Computed values

Compound, Symmetry, Theory, Energy difference ΔE with respect to the R3m phase [meV atom⁻¹]
4H-SiC, P63mc, EDIP (force field), 0.00